Computed values

DFT-r2SCAN gives the (211) surface of MgAl2GeAs4 in I-42m a surface formation energy of 0.86 J m⁻².